{"compound": "rhombohedral Pt₄In₃Ge₄", "space_group": "R3̄m", "method": "LDA", "net spin moment [μB/atom]": 0.00}
{"compound": "InGeSe", "space_group": "R-3m", "method": "r²SCAN+rVV10", "net spin moment [μB/atom]": 0.00}
{"compound": "Mg26O25", "space_group": "Pmmm", "method": "PBEsol", "net spin moment [μB/atom]": 0.00}
{"compound": "CsLi4BaSrLaAl12N16", "space_group": "I-4", "method": "r²SCAN", "net spin moment [μB/atom]": 0.00}
{"compound": "blue gold (AuIn₂)", "method": "r²SCAN", "net spin moment [μB/atom]": 0.00}
{"compound": "Co2GeO6", "space_group": "P42/mnm", "method": "r²SCAN", "net spin moment [μB/atom]": 0.22}
{"compound": "trigonal Cu₂S", "space_group": "P3̄1c", "method": "r²SCAN", "net spin moment [μB/atom]": 0.00}
{"compound": "rhombohedral Ga₂Mo₃O₁₂", "space_group": "R3̄c", "method": "r²SCAN+U", "net spin moment [μB/atom]": 0.00}
{"compound": "tetragonal Y₂Pb₃O₂", "space_group": "I4/mmm", "method": "r²SCAN", "net spin moment [μB/atom]": 0.00}
{"compound": "trigonal CsY₂CuTe₂Se₂", "space_group": "P3m1", "method": "r²SCAN+rVV10", "net spin moment [μB/atom]": 0.00}
{"compound": "Ac", "space_group": "Fm-3m", "method": "r²SCAN", "net spin moment [μB/atom]": 0.00}
{"compound": "cubic RbTlSn₂O₃", "space_group": "P2₁3", "method": "r²SCAN", "net spin moment [μB/atom]": 0.00}